Computed values

[DFT (LDA)] B20 ruthenium monosilicide, V_{Ru}⁰ defect, 32-atom cell, Si-rich: ΔEf = 0.22 eV
[DFT (PBE)] titanium orthosilicate (TiSiO₄) (Cmmm), V_{O}⁰ defect (next to 1 Si and 2 Ti), 24-atom cell, from the pure elements (remark: doubtful: it includes the strain energy of another functional's geometry): ΔEf = 4.59 eV
[DFT (PBEsol)] In₄Ga₃P₆As (Cm), V_{P}⁰ defect (site 2 of 6), 28-atom cell, from the pure elements: ΔEf = 2.77 eV
[PET-OMat-S (machine-learned potential)] wurtzite aluminum nitride, V_{N}⁰ defect, 48-atom cell, N-rich: ΔEf = 4.48 eV
[r²SCAN+D3(BJ)] NbMoS₂Se₂ (P3m1), V_{Se}⁰ defect (next to 3 Mo), 24-atom cell, from the pure elements: ΔEf = 3.36 eV
[DFT (PBEsol)] sodium perrhenate (NaReO₄) (C2/c), Hᵢ⁰ defect, 24-atom cell, from the pure elements (remark: doubtful: it relaxed to a cell whose proportions differ from the given one's by over 8%): ΔEf = 0.76 eV
[DFT (r2SCAN)] RbAu₄In₆ (P6̄m2), V_{In}⁰ defect (11-fold site), 33-atom cell, from the pure elements: ΔEf = 1.05 eV
[DFT (r2SCAN)] ZrTaC₂ (R3̄m), V_{Zr}⁰ defect, 28-atom cell, from the pure elements: ΔEf = 6.10 eV
[DFT (LDA)] WMoSeTe₃ (P3m1), W_{Mo}⁰ defect, 24-atom cell, from the pure elements (remark: doubtful: it includes the strain energy of another functional's geometry): ΔEf = 0.49 eV
[DFT (PBEsol)] Mg₄InSb (R3̄m), Nᵢ⁰ defect, 24-atom cell, from the pure elements: ΔEf = -0.25 eV
[SCAN] GeSi9 (Cm), neutral Si vacancy (site 9 of 9), 30-atom cell, Si-rich (remark: doubtful: it includes the strain energy of another functional's geometry): ΔEf = 4.04 eV
[PBE+D3(BJ)] InGa₃Se₄ (P3m1), V_{Se}⁰ defect (site 2 of 4), 32-atom cell, from the pure elements: ΔEf = 3.04 eV